orthorhombic LaYO3 (Pnma)
functional: r²SCAN, harmonic
lowest optical phonon at Γ (negative if imaginary) by r2SCAN: 64 cm⁻¹
highest phonon at Γ without the LO shift by r2SCAN: 608 cm⁻¹
lowest phonon among the waves that double the cell (negative if imaginary) by r2SCAN: -15 cm⁻¹
most imaginary phonon (negative, or 0 if there is none) by r2SCAN: -15 cm⁻¹
top of the phonon spectrum by r2SCAN: 612 cm⁻¹

HfTi2O (C2/c)
functional: r²SCAN, harmonic
lowest optical phonon at Γ (negative if imaginary) by r2SCAN: 79 cm⁻¹
highest phonon at Γ without the LO shift by r2SCAN: 486 cm⁻¹
lowest phonon among the waves that double the cell (negative if imaginary) by r2SCAN: 55 cm⁻¹
most imaginary phonon (negative, or 0 if there is none) by r2SCAN: 0 cm⁻¹
top of the phonon spectrum by r2SCAN: 486 cm⁻¹
mean phonon frequency by r2SCAN: 256 cm⁻¹

O₄SrTe (Pbcn, No. 60)
functional: r²SCAN, harmonic
lowest optical phonon at Γ (negative if imaginary) by r2SCAN: 45 cm⁻¹
highest phonon at Γ without the LO shift by r2SCAN: 789 cm⁻¹
lowest phonon among the waves that double the cell (negative if imaginary) by r2SCAN: 23 cm⁻¹
most imaginary phonon (negative, or 0 if there is none) by r2SCAN: 0 cm⁻¹
top of the phonon spectrum by r2SCAN: 792 cm⁻¹
mean phonon frequency by r2SCAN: 362 cm⁻¹

Ga₂MoO₆ (P4₂/mnm, No. 136)
functional: r²SCAN, harmonic
lowest optical phonon at Γ (negative if imaginary) by r2SCAN: 26 cm⁻¹
highest phonon at Γ without the LO shift by r2SCAN: 842 cm⁻¹
lowest phonon among the waves that double the cell (negative if imaginary) by r2SCAN: 7 cm⁻¹
most imaginary phonon (negative, or 0 if there is none) by r2SCAN: 0 cm⁻¹
top of the phonon spectrum by r2SCAN: 845 cm⁻¹
mean phonon frequency by r2SCAN: 381 cm⁻¹